compound	space group	case	theory	Bader charge on a single Al atom at 2.9 Å from the defect centre [e]	Bader charge on a single Al atom at 3.0 Å from the defect centre [e]	Bader charge on a single Al atom at 3.1 Å from the defect centre [e]	2-atom average of the Al net atomic charge (Bader) at 3.2 Å from the defect center [e]	Bader charge on a single Al atom at 3.3 Å from the defect centre [e]	Bader charge on a single O atom at 4.2 Å from the defect centre [e]
alpha-Al2O3	R-3c	Si on Al's site next to interstitial H, charge 0	r²SCAN	2.51	2.51	2.51	2.51	2.51	-1.66